[PBEsol ΔSCF on HSE06 geometries] SiO2/Si(001), Si atom (bonded to 1 H at 1.46 Å and 3 O at 1.62 to 1.64 Å; 3.1 Å into the amorphous SiO2 from the interface) in a stack (remark: atoms' shifts narrowly missed their lab check; one small model of the interface; the frozen core made Si's shifts 12% too large in test molecules; includes this model's interface dipole): ΔEB(Si 2p) referenced to the average line position inside the silicon = 3.08 eV, initial-state component of the Si 2p chemical shift from the mean peak position inside the silicon = 0.91 eV, final-state contribution to the Si 2p core-level shift relative to the mean line inside the silicon = 2.17 eV